Computed values

[Boltzmann equation in r2SCAN] Sr2ErNbO6 [P21/c], temperature: 300: average lattice thermal conductivity at room temperature (r2SCAN) = 2.97 W/m·K, minimum over directions of the lattice thermal conductivity κ_l at room temperature from r2SCAN Boltzmann transport = 2.90 W/m·K, anisotropy factor κ_lat(max)/κ_lat(min) at room temperature from the BTE with the r2SCAN meta-GGA = 1.07, mean ratio of phonon line width to phonon frequency at room temperature (DFT-BTE, r2SCAN) = 3.30 %, off-diagonal share of the lattice thermal conductivity at room temperature from r2SCAN Boltzmann transport = 16.00 %
[Boltzmann equation in r2SCAN] Zn₂SiSe₄ [I4̄, No. 82], temperature: 300: average lattice thermal conductivity at room temperature (r2SCAN) = 7.18 W/m·K, minimum over directions of the lattice thermal conductivity κ_l at room temperature from r2SCAN Boltzmann transport = 6.24 W/m·K, anisotropy factor κ_lat(max)/κ_lat(min) at room temperature from the BTE with the r2SCAN meta-GGA = 1.23, mean ratio of phonon line width to phonon frequency at room temperature (DFT-BTE, r2SCAN) = 0.87 %, off-diagonal share of the lattice thermal conductivity at room temperature from r2SCAN Boltzmann transport = 0.86 %
[Boltzmann equation in r2SCAN] CdZn₄Se₄S [I4̄, No. 82], temperature: 300: average lattice thermal conductivity at room temperature (r2SCAN) = 7.6 W/m·K, minimum over directions of the lattice thermal conductivity κ_l at room temperature from r2SCAN Boltzmann transport = 7.06 W/m·K, anisotropy factor κ_lat(max)/κ_lat(min) at room temperature from the BTE with the r2SCAN meta-GGA = 1.11, mean ratio of phonon line width to phonon frequency at room temperature (DFT-BTE, r2SCAN) = 1.42 %, off-diagonal share of the lattice thermal conductivity at room temperature from r2SCAN Boltzmann transport = 1.71 %
[Boltzmann equation in r2SCAN] AgSbTe [Pnma, No. 62], temperature: 300 (remark: without scattering by electrons): average lattice thermal conductivity at room temperature (r2SCAN) = 1.4 W/m·K, minimum over directions of the lattice thermal conductivity κ_l at room temperature from r2SCAN Boltzmann transport = 1.20 W/m·K, anisotropy factor κ_lat(max)/κ_lat(min) at room temperature from the BTE with the r2SCAN meta-GGA = 1.48
[Boltzmann equation in r2SCAN] spinel MgAl₂S₄, temperature: 300: average lattice thermal conductivity at room temperature (r2SCAN) = 10.58 W/m·K, minimum over directions of the lattice thermal conductivity κ_l at room temperature from r2SCAN Boltzmann transport = 10.58 W/m·K, anisotropy factor κ_lat(max)/κ_lat(min) at room temperature from the BTE with the r2SCAN meta-GGA = 1.00, mean ratio of phonon line width to phonon frequency at room temperature (DFT-BTE, r2SCAN) = 1.40 %, off-diagonal share of the lattice thermal conductivity at room temperature from r2SCAN Boltzmann transport = 6.01 %
[Boltzmann equation in r2SCAN] Hg₃BeTe₄ [I4̄2m, No. 121], temperature: 300: average lattice thermal conductivity at room temperature (r2SCAN) = 0.841 W/m·K, minimum over directions of the lattice thermal conductivity κ_l at room temperature from r2SCAN Boltzmann transport = 0.77 W/m·K, anisotropy factor κ_lat(max)/κ_lat(min) at room temperature from the BTE with the r2SCAN meta-GGA = 1.13, mean ratio of phonon line width to phonon frequency at room temperature (DFT-BTE, r2SCAN) = 6.39 %, off-diagonal share of the lattice thermal conductivity at room temperature from r2SCAN Boltzmann transport = 11.24 %
[Boltzmann equation in r2SCAN] ZnAlPS [Pmn21], temperature: 300: average lattice thermal conductivity at room temperature (r2SCAN) = 17.6 W/m·K, minimum over directions of the lattice thermal conductivity κ_l at room temperature from r2SCAN Boltzmann transport = 16.24 W/m·K, anisotropy factor κ_lat(max)/κ_lat(min) at room temperature from the BTE with the r2SCAN meta-GGA = 1.17, mean ratio of phonon line width to phonon frequency at room temperature (DFT-BTE, r2SCAN) = 0.97 %, off-diagonal share of the lattice thermal conductivity at room temperature from r2SCAN Boltzmann transport = 0.49 %
[Boltzmann equation in r2SCAN] TiMoN₂ [P6₃/mmc, No. 194], temperature: 300 (remark: without scattering by electrons; metallic, and in good metals electrons carry most of the heat; the lattice part leaves out scattering by electrons, so may be too high): average lattice thermal conductivity at room temperature (r2SCAN) = 45.9 W/m·K, minimum over directions of the lattice thermal conductivity κ_l at room temperature from r2SCAN Boltzmann transport = 33.77 W/m·K, anisotropy factor κ_lat(max)/κ_lat(min) at room temperature from the BTE with the r2SCAN meta-GGA = 1.54
[Boltzmann equation in r2SCAN] MgCd₂Te₃ [Imm2, No. 44], temperature: 300: average lattice thermal conductivity at room temperature (r2SCAN) = 4.97 W/m·K, minimum over directions of the lattice thermal conductivity κ_l at room temperature from r2SCAN Boltzmann transport = 4.68 W/m·K, anisotropy factor κ_lat(max)/κ_lat(min) at room temperature from the BTE with the r2SCAN meta-GGA = 1.14, mean ratio of phonon line width to phonon frequency at room temperature (DFT-BTE, r2SCAN) = 1.57 %, off-diagonal share of the lattice thermal conductivity at room temperature from r2SCAN Boltzmann transport = 1.50 %
[Boltzmann equation in r2SCAN] zircon (ZrSiO₄), temperature: 300: average lattice thermal conductivity at room temperature (r2SCAN) = 21.5 W/m·K, minimum over directions of the lattice thermal conductivity κ_l at room temperature from r2SCAN Boltzmann transport = 20.23 W/m·K, anisotropy factor κ_lat(max)/κ_lat(min) at room temperature from the BTE with the r2SCAN meta-GGA = 1.19, mean ratio of phonon line width to phonon frequency at room temperature (DFT-BTE, r2SCAN) = 0.89 %, off-diagonal share of the lattice thermal conductivity at room temperature from r2SCAN Boltzmann transport = 1.68 %; vs observed: thermal conductivity = 6.1 W/(m K) (zircon, ceramic)
[Boltzmann equation in r2SCAN] Zn₃BeS₄ [I4̄2m, No. 121], temperature: 300: average lattice thermal conductivity at room temperature (r2SCAN) = 18.8 W/m·K, minimum over directions of the lattice thermal conductivity κ_l at room temperature from r2SCAN Boltzmann transport = 18.46 W/m·K, anisotropy factor κ_lat(max)/κ_lat(min) at room temperature from the BTE with the r2SCAN meta-GGA = 1.06, mean ratio of phonon line width to phonon frequency at room temperature (DFT-BTE, r2SCAN) = 0.75 %, off-diagonal share of the lattice thermal conductivity at room temperature from r2SCAN Boltzmann transport = 0.55 %
[Boltzmann equation in r2SCAN] BaY₂MgO₅ [Pnma, No. 62], temperature: 300: average lattice thermal conductivity at room temperature (r2SCAN) = 4.26 W/m·K, minimum over directions of the lattice thermal conductivity κ_l at room temperature from r2SCAN Boltzmann transport = 3.91 W/m·K, anisotropy factor κ_lat(max)/κ_lat(min) at room temperature from the BTE with the r2SCAN meta-GGA = 1.23, mean ratio of phonon line width to phonon frequency at room temperature (DFT-BTE, r2SCAN) = 2.07 %, off-diagonal share of the lattice thermal conductivity at room temperature from r2SCAN Boltzmann transport = 13.53 %
[Boltzmann equation in r2SCAN] Ag2BeSnTe4 [I-4], temperature: 300: average lattice thermal conductivity at room temperature (r2SCAN) = 1.76 W/m·K, minimum over directions of the lattice thermal conductivity κ_l at room temperature from r2SCAN Boltzmann transport = 1.67 W/m·K, anisotropy factor κ_lat(max)/κ_lat(min) at room temperature from the BTE with the r2SCAN meta-GGA = 1.08, mean ratio of phonon line width to phonon frequency at room temperature (DFT-BTE, r2SCAN) = 2.94 %, off-diagonal share of the lattice thermal conductivity at room temperature from r2SCAN Boltzmann transport = 4.25 %
[Boltzmann equation in r2SCAN] InAsO₃ [Pnma, No. 62], temperature: 300: average lattice thermal conductivity at room temperature (r2SCAN) = 8.2 W/m·K, minimum over directions of the lattice thermal conductivity κ_l at room temperature from r2SCAN Boltzmann transport = 7.48 W/m·K, anisotropy factor κ_lat(max)/κ_lat(min) at room temperature from the BTE with the r2SCAN meta-GGA = 1.15, mean ratio of phonon line width to phonon frequency at room temperature (DFT-BTE, r2SCAN) = 1.82 %, off-diagonal share of the lattice thermal conductivity at room temperature from r2SCAN Boltzmann transport = 4.49 %
[Boltzmann equation in r2SCAN] BaSrLuBiO6 [P21], temperature: 300: average lattice thermal conductivity at room temperature (r2SCAN) = 2.69 W/m·K, minimum over directions of the lattice thermal conductivity κ_l at room temperature from r2SCAN Boltzmann transport = 2.56 W/m·K, anisotropy factor κ_lat(max)/κ_lat(min) at room temperature from the BTE with the r2SCAN meta-GGA = 1.10, mean ratio of phonon line width to phonon frequency at room temperature (DFT-BTE, r2SCAN) = 3.36 %, off-diagonal share of the lattice thermal conductivity at room temperature from r2SCAN Boltzmann transport = 16.14 %
[Boltzmann equation in r2SCAN] HfSnO₄ [P2/c, No. 13], temperature: 300: average lattice thermal conductivity at room temperature (r2SCAN) = 16.0 W/m·K, minimum over directions of the lattice thermal conductivity κ_l at room temperature from r2SCAN Boltzmann transport = 12.68 W/m·K, anisotropy factor κ_lat(max)/κ_lat(min) at room temperature from the BTE with the r2SCAN meta-GGA = 1.44, mean ratio of phonon line width to phonon frequency at room temperature (DFT-BTE, r2SCAN) = 1.09 %, off-diagonal share of the lattice thermal conductivity at room temperature from r2SCAN Boltzmann transport = 1.91 %
[Boltzmann equation in r2SCAN] La₆BO₆N₃ [Cmc2₁, No. 36], temperature: 300: average lattice thermal conductivity at room temperature (r2SCAN) = 2.08 W/m·K, minimum over directions of the lattice thermal conductivity κ_l at room temperature from r2SCAN Boltzmann transport = 1.68 W/m·K, anisotropy factor κ_lat(max)/κ_lat(min) at room temperature from the BTE with the r2SCAN meta-GGA = 1.55, mean ratio of phonon line width to phonon frequency at room temperature (DFT-BTE, r2SCAN) = 4.20 %, off-diagonal share of the lattice thermal conductivity at room temperature from r2SCAN Boltzmann transport = 26.89 %
[Boltzmann equation in r2SCAN] Ba₄Ta₂O₉ [P321, No. 150], temperature: 300: average lattice thermal conductivity at room temperature (r2SCAN) = 1.5 W/m·K, minimum over directions of the lattice thermal conductivity κ_l at room temperature from r2SCAN Boltzmann transport = 1.45 W/m·K, anisotropy factor κ_lat(max)/κ_lat(min) at room temperature from the BTE with the r2SCAN meta-GGA = 1.07, mean ratio of phonon line width to phonon frequency at room temperature (DFT-BTE, r2SCAN) = 3.76 %, off-diagonal share of the lattice thermal conductivity at room temperature from r2SCAN Boltzmann transport = 28.58 %
[Boltzmann equation in r2SCAN] BaMg₂F₆ [Pnma, No. 62], temperature: 300: average lattice thermal conductivity at room temperature (r2SCAN) = 2.77 W/m·K, minimum over directions of the lattice thermal conductivity κ_l at room temperature from r2SCAN Boltzmann transport = 2.22 W/m·K, anisotropy factor κ_lat(max)/κ_lat(min) at room temperature from the BTE with the r2SCAN meta-GGA = 1.61, mean ratio of phonon line width to phonon frequency at room temperature (DFT-BTE, r2SCAN) = 3.25 %, off-diagonal share of the lattice thermal conductivity at room temperature from r2SCAN Boltzmann transport = 23.72 %
[Boltzmann equation in r2SCAN] ZnBeTe₂ [I4̄2d, No. 122], temperature: 300: average lattice thermal conductivity at room temperature (r2SCAN) = 15.89 W/m·K, minimum over directions of the lattice thermal conductivity κ_l at room temperature from r2SCAN Boltzmann transport = 15.11 W/m·K, anisotropy factor κ_lat(max)/κ_lat(min) at room temperature from the BTE with the r2SCAN meta-GGA = 1.08, mean ratio of phonon line width to phonon frequency at room temperature (DFT-BTE, r2SCAN) = 0.52 %, off-diagonal share of the lattice thermal conductivity at room temperature from r2SCAN Boltzmann transport = 0.92 %
[Boltzmann equation in r2SCAN] α-B₆O, temperature: 300: average lattice thermal conductivity at room temperature (r2SCAN) = 246.93 W/m·K, minimum over directions of the lattice thermal conductivity κ_l at room temperature from r2SCAN Boltzmann transport = 199.71 W/m·K, anisotropy factor κ_lat(max)/κ_lat(min) at room temperature from the BTE with the r2SCAN meta-GGA = 1.35, mean ratio of phonon line width to phonon frequency at room temperature (DFT-BTE, r2SCAN) = 0.10 %, off-diagonal share of the lattice thermal conductivity at room temperature from r2SCAN Boltzmann transport = 0.00 %
[Boltzmann equation in r2SCAN] Ag2NiF6 [P21/c], temperature: 300 (remark: without scattering by electrons or spins): average lattice thermal conductivity at room temperature (r2SCAN) = 1.94 W/m·K, minimum over directions of the lattice thermal conductivity κ_l at room temperature from r2SCAN Boltzmann transport = 1.34 W/m·K, anisotropy factor κ_lat(max)/κ_lat(min) at room temperature from the BTE with the r2SCAN meta-GGA = 1.80
[Boltzmann equation in r2SCAN] Mg₃MnTe₄ [Pmm2, No. 25], temperature: 300 (remark: without scattering by spins): average lattice thermal conductivity at room temperature (r2SCAN) = 12.7 W/m·K, minimum over directions of the lattice thermal conductivity κ_l at room temperature from r2SCAN Boltzmann transport = 12.26 W/m·K, anisotropy factor κ_lat(max)/κ_lat(min) at room temperature from the BTE with the r2SCAN meta-GGA = 1.06
[Boltzmann equation in r2SCAN] Sr₅Ag₂O₈ [Immm, No. 71], temperature: 300: average lattice thermal conductivity at room temperature (r2SCAN) = 3.31 W/m·K, minimum over directions of the lattice thermal conductivity κ_l at room temperature from r2SCAN Boltzmann transport = 1.82 W/m·K, anisotropy factor κ_lat(max)/κ_lat(min) at room temperature from the BTE with the r2SCAN meta-GGA = 2.93, mean ratio of phonon line width to phonon frequency at room temperature (DFT-BTE, r2SCAN) = 3.57 %, off-diagonal share of the lattice thermal conductivity at room temperature from r2SCAN Boltzmann transport = 10.97 %
[Boltzmann equation in r2SCAN] Sn5Te6 [C2/m], temperature: 300 (remark: without scattering by electrons; metallic, and in good metals electrons carry most of the heat; the lattice part leaves out scattering by electrons, so may be too high): average lattice thermal conductivity at room temperature (r2SCAN) = 1.12 W/m·K, minimum over directions of the lattice thermal conductivity κ_l at room temperature from r2SCAN Boltzmann transport = 0.93 W/m·K, anisotropy factor κ_lat(max)/κ_lat(min) at room temperature from the BTE with the r2SCAN meta-GGA = 1.51
[Boltzmann equation in r2SCAN] Y₂AgTe [R3̄m, No. 166], temperature: 300 (remark: without scattering by electrons; metallic, and in good metals electrons carry most of the heat; the lattice part leaves out scattering by electrons, so may be too high): average lattice thermal conductivity at room temperature (r2SCAN) = 3.6 W/m·K, minimum over directions of the lattice thermal conductivity κ_l at room temperature from r2SCAN Boltzmann transport = 3.30 W/m·K, anisotropy factor κ_lat(max)/κ_lat(min) at room temperature from the BTE with the r2SCAN meta-GGA = 1.26
[Boltzmann equation in r2SCAN] ZnBeO2 [Pna21], temperature: 300: average lattice thermal conductivity at room temperature (r2SCAN) = 22.97 W/m·K, minimum over directions of the lattice thermal conductivity κ_l at room temperature from r2SCAN Boltzmann transport = 20.74 W/m·K, anisotropy factor κ_lat(max)/κ_lat(min) at room temperature from the BTE with the r2SCAN meta-GGA = 1.17, mean ratio of phonon line width to phonon frequency at room temperature (DFT-BTE, r2SCAN) = 0.91 %, off-diagonal share of the lattice thermal conductivity at room temperature from r2SCAN Boltzmann transport = 1.62 %
[Boltzmann equation in r2SCAN] Sc₂CS [P6₃/mmc, No. 194], temperature: 300 (remark: without scattering by electrons): average lattice thermal conductivity at room temperature (r2SCAN) = 16.17 W/m·K, minimum over directions of the lattice thermal conductivity κ_l at room temperature from r2SCAN Boltzmann transport = 13.83 W/m·K, anisotropy factor κ_lat(max)/κ_lat(min) at room temperature from the BTE with the r2SCAN meta-GGA = 1.25
[Boltzmann equation in r2SCAN] BaGeTeO6 [P312], temperature: 300: average lattice thermal conductivity at room temperature (r2SCAN) = 8.27 W/m·K, minimum over directions of the lattice thermal conductivity κ_l at room temperature from r2SCAN Boltzmann transport = 4.56 W/m·K, anisotropy factor κ_lat(max)/κ_lat(min) at room temperature from the BTE with the r2SCAN meta-GGA = 2.22, mean ratio of phonon line width to phonon frequency at room temperature (DFT-BTE, r2SCAN) = 1.11 %, off-diagonal share of the lattice thermal conductivity at room temperature from r2SCAN Boltzmann transport = 2.18 %
[Boltzmann equation in r2SCAN] AgGaTeSe [Cc, No. 9], temperature: 300: average lattice thermal conductivity at room temperature (r2SCAN) = 1.02 W/m·K, minimum over directions of the lattice thermal conductivity κ_l at room temperature from r2SCAN Boltzmann transport = 1.00 W/m·K, anisotropy factor κ_lat(max)/κ_lat(min) at room temperature from the BTE with the r2SCAN meta-GGA = 1.08, mean ratio of phonon line width to phonon frequency at room temperature (DFT-BTE, r2SCAN) = 4.20 %, off-diagonal share of the lattice thermal conductivity at room temperature from r2SCAN Boltzmann transport = 9.00 %
[Boltzmann equation in r2SCAN] Zn2SnGeN4 [I-4], temperature: 300: average lattice thermal conductivity at room temperature (r2SCAN) = 46.76 W/m·K, minimum over directions of the lattice thermal conductivity κ_l at room temperature from r2SCAN Boltzmann transport = 46.29 W/m·K, anisotropy factor κ_lat(max)/κ_lat(min) at room temperature from the BTE with the r2SCAN meta-GGA = 1.03, mean ratio of phonon line width to phonon frequency at room temperature (DFT-BTE, r2SCAN) = 0.62 %, off-diagonal share of the lattice thermal conductivity at room temperature from r2SCAN Boltzmann transport = 0.26 %
[Boltzmann equation in r2SCAN] CuCdGaS₃ [C222₁, No. 20], temperature: 300: average lattice thermal conductivity at room temperature (r2SCAN) = 5.4 W/m·K, minimum over directions of the lattice thermal conductivity κ_l at room temperature from r2SCAN Boltzmann transport = 4.13 W/m·K, anisotropy factor κ_lat(max)/κ_lat(min) at room temperature from the BTE with the r2SCAN meta-GGA = 1.49, mean ratio of phonon line width to phonon frequency at room temperature (DFT-BTE, r2SCAN) = 2.43 %, off-diagonal share of the lattice thermal conductivity at room temperature from r2SCAN Boltzmann transport = 2.55 %